{"compound": "tetragonal Ga₂Pt₂La", "space_group": "I4/mmm", "method": "r²SCAN", "V_zz at the Pt nucleus [×10²¹ V/m²]": -9.21, "η of the EFG at Pt": 0.00}
{"compound": "tetragonal Ga₂InIr₂", "space_group": "P4/mbm", "method": "r²SCAN", "V_zz at the Ir nucleus [×10²¹ V/m²]": -11.8, "η of the EFG at Ir": 0.84, "unsigned quadrupole coupling constant (QCC) of Ir [MHz]": 234, "highest Ir NQR frequency [MHz]": 130}
{"compound": "orthorhombic AuGeTe", "space_group": "Pca2₁", "method": "r²SCAN", "V_zz at the Au nucleus [×10²¹ V/m²]": 4.04, "η of the EFG at Au": 0.79, "unsigned quadrupole coupling constant (QCC) of Au [MHz]": 53.4, "highest Au NQR frequency [MHz]": 29.4}
{"compound": "orthorhombic ordered Mg₁.₅Zn₄.₅Au", "space_group": "Immm", "method": "r²SCAN", "V_zz at the Au nucleus [×10²¹ V/m²]": 17.2, "η of the EFG at Au": 0.36, "unsigned quadrupole coupling constant (QCC) of Au [MHz]": 228, "highest Au NQR frequency [MHz]": 116}
{"compound": "tetragonal OsTc₄Ta₅", "space_group": "P4/mmm", "method": "r²SCAN", "V_zz at the Os nucleus [×10²¹ V/m²]": -15.6, "η of the EFG at Os": 0.00, "unsigned quadrupole coupling constant (QCC) of Os [MHz]": 324, "highest Os NQR frequency [MHz]": 162}
{"compound": "orthorhombic Al₂MgSr₂", "space_group": "Immm", "method": "r²SCAN", "V_zz at the Sr nucleus [×10²¹ V/m²]": -3.09, "η of the EFG at Sr": 0.95, "unsigned quadrupole coupling constant (QCC) of Sr [MHz]": 22.8, "highest Sr NQR frequency [MHz]": 3.50, "V_zz at the Mg nucleus [×10²¹ V/m²]": 1.88, "η of the EFG at Mg": 0.09}
{"compound": "hexagonal Ir₃YB₂", "space_group": "P6/mmm", "method": "r²SCAN", "V_zz at the B nucleus [×10²¹ V/m²]": -0.31, "unsigned quadrupole coupling constant (QCC) of B [MHz]": 0.309, "highest B NQR frequency [MHz]": 0.154}
{"compound": "monoclinic Ga₂AuPd", "space_group": "C2/m", "method": "r²SCAN", "V_zz at the Au nucleus [×10²¹ V/m²]": -31.9, "η of the EFG at Au": 0.72}
{"compound": "trigonal IrNiF₆", "space_group": "P3̄1c", "method": "r2SCAN+U", "V_zz at the Ni nucleus [×10²¹ V/m²]": 0.114, "unsigned quadrupole coupling constant (QCC) of Ni [MHz]": 0.448, "highest Ni NQR frequency [MHz]": 0.224, "V_zz at the Ir nucleus [×10²¹ V/m²]": 44.1, "η of the EFG at Ir": 0.00}
{"compound": "La2RuIr3Ga4", "space_group": "P-4m2", "method": "r²SCAN", "V_zz at the La nucleus [×10²¹ V/m²]": -1.29, "η of the EFG at La": 0.55, "unsigned quadrupole coupling constant (QCC) of La [MHz]": 6.41, "highest La NQR frequency [MHz]": 1.33}
{"compound": "monoclinic ThAu₂Cs₂Se₄", "space_group": "C2/m", "method": "r2SCAN+rVV10", "V_zz at the Au nucleus [×10²¹ V/m²]": 31.8, "η of the EFG at Au": 0.23}
{"compound": "trigonal Ni₂HgS₃", "space_group": "P3̄m1", "method": "r²SCAN", "V_zz at the Hg nucleus [×10²¹ V/m²]": -15.2, "η of the EFG at Hg": 0.00, "unsigned quadrupole coupling constant (QCC) of Hg [MHz]": 142, "highest Hg NQR frequency [MHz]": 70.9}
{"compound": "orthorhombic (NH₄)₂HgCl₄·H₂O", "space_group": "Pbam", "method": "r2SCAN+rVV10", "V_zz at the Hg nucleus [×10²¹ V/m²]": -33.9, "η of the EFG at Hg": 0.05, "unsigned quadrupole coupling constant (QCC) of Hg [MHz]": 317, "highest Hg NQR frequency [MHz]": 159}
{"compound": "Rb2OsCl4F2", "space_group": "I4/mmm", "method": "r2SCAN+rVV10", "V_zz at the Os nucleus [×10²¹ V/m²]": 23.2, "η of the EFG at Os": 0.00}
{"compound": "monoclinic SnHgAg₂TeSe₃", "space_group": "Cm", "method": "r2SCAN+rVV10", "V_zz at the Hg nucleus [×10²¹ V/m²]": 12.5, "η of the EFG at Hg": 0.55, "unsigned quadrupole coupling constant (QCC) of Hg [MHz]": 117, "highest Hg NQR frequency [MHz]": 61.5}
{"compound": "orthorhombic Au₆PtPd₅", "space_group": "Immm", "method": "r²SCAN", "V_zz at the Pt nucleus [×10²¹ V/m²]": -6.61, "η of the EFG at Pt": 0.01}
{"compound": "orthorhombic PtPd₆Ge", "space_group": "Cmmm", "method": "r²SCAN", "V_zz at the Pt nucleus [×10²¹ V/m²]": 2.68, "η of the EFG at Pt": 0.01}
{"compound": "monoclinic InPtMg₃", "space_group": "C2/m", "method": "r²SCAN", "V_zz at the Pt nucleus [×10²¹ V/m²]": 6.00, "η of the EFG at Pt": 0.25}
{"compound": "orthorhombic Ir₂RhLaB₂", "space_group": "Cmmm", "method": "r²SCAN", "V_zz at the Rh nucleus [×10²¹ V/m²]": -1.85}
{"compound": "trigonal Zn₂Au₂LaCa", "space_group": "P3̄m1", "method": "r²SCAN", "V_zz at the Au nucleus [×10²¹ V/m²]": 33.4, "η of the EFG at Au": 0.00, "unsigned quadrupole coupling constant (QCC) of Au [MHz]": 442, "highest Au NQR frequency [MHz]": 221}
{"compound": "monoclinic HgAgBrF₂", "space_group": "P2₁/m", "method": "r2SCAN+rVV10", "V_zz at the Hg nucleus [×10²¹ V/m²]": -21.2, "η of the EFG at Hg": 0.69, "unsigned quadrupole coupling constant (QCC) of Hg [MHz]": 198, "highest Hg NQR frequency [MHz]": 107}
{"compound": "cubic Os₆Nd₄O₁₉", "space_group": "I23", "method": "r²SCAN", "V_zz at the Os nucleus [×10²¹ V/m²]": -20.9, "η of the EFG at Os": 0.88, "unsigned quadrupole coupling constant (QCC) of Os [MHz]": 436, "highest Os NQR frequency [MHz]": 244}
{"compound": "tetragonal IrHf₂", "space_group": "I4/mcm", "method": "r²SCAN", "V_zz at the Hf nucleus [×10²¹ V/m²]": 25.6, "unsigned quadrupole coupling constant (QCC) of Hf [MHz]": 2088, "V_zz at the Ir nucleus [×10²¹ V/m²]": -12.3, "η of the EFG at Ir": 0.00}
{"compound": "Y3CuZn", "space_group": "Cmcm", "method": "r²SCAN", "V_zz at the Cu nucleus [×10²¹ V/m²]": 0.58, "η of the EFG at Cu": 0.40, "unsigned quadrupole coupling constant (QCC) of Cu [MHz]": 3.11, "highest Cu NQR frequency [MHz]": 1.59, "V_zz at the Zn nucleus [×10²¹ V/m²]": 0.19, "η of the EFG at Zn": 0.55}
{"compound": "tetragonal Ga₄Cu₃IrCa₂", "space_group": "P4̄m2", "method": "r²SCAN", "V_zz at the Ir nucleus [×10²¹ V/m²]": -4.96, "η of the EFG at Ir": 0.00}
{"compound": "orthorhombic PtYGe₂", "space_group": "Immm", "method": "r²SCAN", "V_zz at the Pt nucleus [×10²¹ V/m²]": 6.36, "η of the EFG at Pt": 0.93}
{"compound": "monoclinic Hg₂KF₆", "space_group": "C2/m", "method": "r2SCAN+rVV10", "V_zz at the Hg nucleus [×10²¹ V/m²]": -25.4, "η of the EFG at Hg": 0.58}
{"compound": "trigonal Sn₂CuIr", "space_group": "P3̄m1", "method": "r²SCAN", "V_zz at the Ir nucleus [×10²¹ V/m²]": -16.8, "η of the EFG at Ir": 0.00, "unsigned quadrupole coupling constant (QCC) of Ir [MHz]": 331, "highest Ir NQR frequency [MHz]": 165}
{"compound": "tetragonal Pd₃Ir", "space_group": "I4/mmm", "method": "r²SCAN", "V_zz at the Ir nucleus [×10²¹ V/m²]": 5.88, "η of the EFG at Ir": 0.00, "unsigned quadrupole coupling constant (QCC) of Ir [MHz]": 116, "highest Ir NQR frequency [MHz]": 58.0}
{"compound": "rhombohedral AuPt₂Pd", "space_group": "R3̄m", "method": "r²SCAN", "V_zz at the Au nucleus [×10²¹ V/m²]": -0.15, "η of the EFG at Au": 0.00, "unsigned quadrupole coupling constant (QCC) of Au [MHz]": 1.96, "highest Au NQR frequency [MHz]": 0.978}
{"compound": "trigonal PtMg₇Ge₂", "space_group": "P3m1", "method": "r²SCAN", "V_zz at the Pt nucleus [×10²¹ V/m²]": -21.3, "η of the EFG at Pt": 0.00}
{"compound": "rhombohedral Ga₄Ir₂NiSr", "space_group": "R3̄m", "method": "r²SCAN", "V_zz at the Ir nucleus [×10²¹ V/m²]": 1.84, "η of the EFG at Ir": 0.00, "unsigned quadrupole coupling constant (QCC) of Ir [MHz]": 36.4, "highest Ir NQR frequency [MHz]": 18.2}